We ran DD-PBE0 on r²SCAN+rVV10 geometries on anatase-type O2Sn and found that its theoretical E_g is 4.09 eV. Experiment gives O2Sn (phase not stated) a band gap of 3.6 eV (macroscopic bulk).
We ran HSE06//r²SCAN+rVV10 on H-adsorbed Ge(100) (θ = 6.3 H/nm², clean starting surface: p(2×2), buckled dimers) (1.28 nm² cell) (remark: r2SCAN+rVV10 missed its lab check on level shifts) and found that its change in the vacuum level from the unmodified surface, with potentials aligned deep in the slab is -0.15 eV.
We ran r2SCAN on an O atom (bonded to 2 Ga and 2 Zn; to 2 Ga and 1 Zn without the defect; 3.07 Å from the defect) at an O vacancy holding one H (charge -1; as H on metal; the missing O was bonded to 1 In and 3 Zn; nearest metals Ga at 1.5 Å, In at 1.8 Å, Zn at 2.5 Å, Zn at 2.6 Å and Zn at 3.3 Å) in amorphous InGaZnO_x (In/Ga/Zn molar ratio 1/1/4) (remark: not checked against measurements; a learned potential made the glass; metals trap two of the electrons, and in HSE06 such forms are almost never as stable as charge +1; without the cell's charged background, about 0.2 eV higher per unit of positive charge; with the core hole its sign may differ) and found that its O 1s XPS binding energy shift (initial-state approximation) referenced to the mean of all O sites in the defect-free film is 0.14 eV and its change in the atom's initial-state O 1s binding energy on introducing the defect is -0.05 eV.
When polar orthorhombic (Pca21) HfO2 with Al on 12.5% of the cation sites and Ta on 12.5% of the cation sites (stress-free, one quasi-random Hf24Al4Ta4O64 cell, uniform polarization reversal with the polar and spacer layers swapping roles) is calculated with LDA (remark: not checked against measurements), the energy barrier to polarisation reversal, ΔE_b is 53.1 meV per formula unit, the energy of the switched state relative to the initial state, with the dopant sites unchanged is 10.4 meV per formula unit and the switched charge density along c divided by two (P_s) is 47.5 μC/cm².
We ran HSE06 on near-interfacial V_O in an amorphous HfO2/InGa3Zn2O8 bilayer, both layers amorphous (5.5 Å into the amorphous HfO2 from interface 2, at a site bonded to 4 Hf) (remark: one site in one model; one charge is only metastable; this method missed its lab check; includes rebonding) and found that its vertical transition level relative to the a-InGa3Zn2O8 valence band maximum, q = 0 → +1 is 2.31 eV, its E_rel (q: 0 → +1, after the vertical transition) is 1.37 eV and its total mass-weighted displacement, +1/0 is 17.2 amu^½ Å.
We ran PBEsol on the band of the bend of SiH bonded to three Si (4 modes per cell) at the reacting site before the step Si-H* + MoO2Cl2 → Si-MoO2Cl* + HCl on dimerized Si(100) slab (2×1 reconstruction, one terminal H per dimer atom) (1.2 nm² cell) (remark: not checked against measurements; rough, from few k-points) and found that its IR intensity per cell summed over both in-plane directions is 1200 km/mol.
When the gas-phase dissociative ionization e⁻ + MoO2(Me-amd)2 → MoO(Me-amd)2⁺ + O + 2 e⁻ (Me-amd: N,N'-dimethylacetamidinato) is calculated with B2GP-PLYP-D3(BJ)//ωB97X-D3(BJ) (remark: not checked against measurements), the 0 K thermochemical limit for the reaction is 10.92 eV.
When the gas-phase reaction In(acac)3 + NH3 → In(NH2)(acac)2 + Hacac (acac: acetylacetonato) is calculated with r²SCAN-D4//PBE0-D3(BJ) (remark: not checked against measurements), the heat of reaction at 298 K (ΔH, negative if exothermic) is 107.3 kJ mol⁻¹.
We ran TASK on the C_O substitutional defect near the amorphous SiO2–amorphous InGaZnO4 interface, model 2 (2.0 Å into the amorphous InGaZnO4 from interface 1) (remark: one site in one model; a metastable level in HSE06; the glass itself may hold the carrier; includes a wider rearrangement of the stack; an unsure charge correction; the same calculation in HSE06 missed its lab check) and found that its +4/+3 CTL referenced to the VBM of amorphous InGaZnO4 is 1.57 eV.
We ran r2SCAN on an O atom (bonded to 2 In, 1 Ga and 1 Zn at 1.90 to 2.30 Å) in glassy InGaZnO4 (defect-free, quenched sample 3) (remark: such values missed their lab check; a learned potential made the glass) and found that its nuclear quadrupole coupling constant C_Q of ¹⁷O is 1.93 MHz and its EFG asymmetry parameter η is 0.74.
We ran r²SCAN+rVV10 on the reaction HfCl4 → HfCl3* + Cl* on bare Rh(111) (0.99 nm² cell) (remark: r2SCAN+rVV10's magnetism here may be an artefact) and found that its Bader charge of the reacting Hf atom at the transition state is 2.15 e and its Bader charge of the reacting Cl atom at the transition state is -0.49 e.
When a sulfur substitutional on antimony (S_Sb) in B3 AlSb is calculated with HSE06 (remark: this method missed its lab check on levels), the E_ZPL (hole capture, initial charge 0) is 1.50 eV, the lattice reorganization energy λ (h⁺ capture, initial q = 0) is 0.11 eV, the average phonon energy for hole capture in charge state 0 is 31 meV, the lower bound on the Huang–Rhys factor S for hole capture in charge state 0 is 3.6, the classical activation energy for non-radiative capture of a hole by the defect with charge 0 is 4.19 eV and the peak photon energy emitted if hole capture by the 0 charge state is radiative is 1.38 eV.